Simulation summary

Formula; Case; Theory; Remark; Lattice thermal conductivity at 300 K (perpendicular to c) [W/(m K)]; Lattice thermal conductivity at 300 K (along c) [W/(m K)]
4H-SiC; erbium substituting for carbon, 4H polytype, C k site, charge state +2, 1 unpaired electron, Er relaxed off-site, free-carrier scattering neglected, defect concentration 1×10²⁰ cm⁻³; r2SCAN + T-matrix and Boltzmann transport; "this method missed its lab check on dopants that give free carriers; the defect's scattering is probably a little low; leaves out scattering by the defect's spin or reorientation"; 84.0; 90.5